Computed values

Task: estimate the r2SCAN+D4 result for As1 F3 O3 Y2 (P-1).
Answer: net magnetic moment μ 0.0 Bohr magnetons per atom

Task: estimate the r²SCAN result for Li4 Lu1 Na1 O8 Si2 (Pbcm).
Answer: net magnetic moment μ 0.0 Bohr magnetons per atom